HISS gives C on Si's site near the interface of SiO2 on 4H-SiC(1-100) (5.8 Å into the amorphous SiO2 from interface 1, at a site bonded to 4 O) (remark: one site in one model; includes a wider rearrangement of the stack; not converged with the cell's size; its depth differs with its charge; the same calculation in HSE06 missed its lab check) an ε(+1/0) − E_VBM, 4H-SiC of 0.52 eV.